Simulation summary

Our DFT code (PBEsol) gives Si: silicon with 2 C and 1 O added, and 1 Si removed, structure d5be4b an energy relative to the starting structure of -0.52 eV. DFT-r2SCAN gives the (210) surface of BaO₃Ta in Pm3̄m a surface energy of 1.21 J m⁻². DFT-r2SCAN gives the (001) surface of AcOsSi in P4/nmm a work function φ of 2.26 eV. r²SCAN+rVV10 predicts that BaPt₂Zr in Pmmn has a net spin moment of 0.00 μB/atom. DFT-r2SCAN gives Ba3Te2O9 in P63/mmc a formation energy from the elements of -2.10 eV atom⁻¹. DFT-r2SCAN gives cryolite-type sodium hexafluorogallate a density of 3.48 g/cm3, a ΔE vs. competing phases of -39 meV atom⁻¹ and a cohesive energy Ec of 4.16 eV atom⁻¹. r²SCAN+rVV10 predicts that the (331) surface of NiIn2 in Fm-3m (no spin) has a surface energy of 1.28 J m⁻². PET-MAD corrected by r²SCAN, by classical dynamics gives NaAlF₄ (sodium tetrafluoroaluminate) in Cmcm (element: Na, temperature: 600, vacancies: 2) (remark: perhaps an upper limit) a log10 Na self-diffusivity (or upper limit) in MD simulations with a DFT-corrected force field at T = 600 K and 2% Na-site vacancy concentration of -6.67 cm²/s. DFT-HSE06 gives Cl₆Li₂Pt in P3̄1m a calculated VBM–CBM gap of 3.45 eV. the study of a defect (r²SCAN, against HSE06's band edges) gives hydrogen at an interstitial site (Hᵢ) in AlGaS₃ in Cc a defect formation energy at mid-gap under the most favorable growth conditions of 1.30 eV. VASP (PBEsol with hybrid band edges) gives WSe₂–15% MoSe₂ solid solution with 10^20.67 cm⁻³ Nb doping, grown at 1075 °C (anion share 0.5) a base-10 logarithm of the hole concentration per cm³ of 20.67, an acceptor transition level relative to the VBM of 0.141 eV, a common logarithm of the solubility per cubic centimeter of 20.83 and a thermodynamic supersaturation of -0.102 eV. DFT-PBE predicts that the HO–Si–S–Si–OH dimer under +0.5% strain has a strain and crowding energy E_strain+crowding of 0.14 eV per dimer and an IP of 4.64 eV. DFT-r2SCAN predicts that NdO₅SiTm in C2/c has a density of 6.39 g/cm3 and a ΔE vs. competing phases of 0 meV atom⁻¹. r²SCAN (on a learned potential's structures, which DFT didn't relax again where its forces were small, with any size correction from that potential's own relaxations) predicts that LiOH (lithium hydroxide) in P4/nmm (ion: Li, by: vacancy, directions: 1) has a Li vacancy migration barrier of 0.41 eV. r²SCAN+rVV10 gives AgPaTe₃ in Cm a mean atomic volume of 30.8 Å^3/atom. HSE06+D3 predicts that Tl2PbSe2 in P-3m1 has a net spin moment of 0.00 μB/atom.